Calculations on the etch step (*O)3Si(NH2) + HCl(g) → (*O)2SiCl(NH2) + *OH (HCl breaking the Si-O back bond) on NH2-terminated α-cristobalite SiO2(101) at 4.9 NH2 nm⁻² (1.63 nm² cell) with HSE06-D3(BJ)//r2SCAN+rVV10 (remark: r2SCAN+rVV10 missed its lab check on barriers; a higher saddle may lie on the way; a proton is already shared or passed in the adsorbed state; the surface is metastable, as it has a lower form) yield an activation barrier (from the adsorbed state) of 1.88 eV.